First-principles data

When the reaction O-GaEt2* + H2O → O-GaEt(OH)* + C2H6 (co-reactant's ligand exchange; following O-H* + GaEt3 → O-GaEt2* + C2H6; the grafted Ga is bonded to one O and one OH of the surface) on α-cristobalite SiO2(101) with 4.9 single Si-OH groups per nm² (A = 1.63 nm² per surface cell) is calculated with transition-state theory on r²SCAN+rVV10 (remark: this method missed its lab check on barriers), the log10 of the rate constant of crossing the barrier in s⁻¹ (from the adsorbed state, 400 °C) is 4.3.
When the reaction Si2H6(g) → Si2H5* + H* (dissociative adsorption) at the two atoms of one dimer (bare Si and bare Si) on otherwise H-covered Si(001) with a (2×1) reconstruction (A = 2.36 nm² per surface cell) is calculated with transition-state theory on rev-vdW-DF2//r²SCAN+rVV10 (remark: r2SCAN+rVV10 missed its lab check on barriers), the log10 of the rate constant of crossing the barrier in s⁻¹ (from the adsorbed state, 800 °C) is 11.4 and the log10 of the rate constant of crossing the barrier in s⁻¹ (from the adsorbed state, 1000 °C) is 11.5.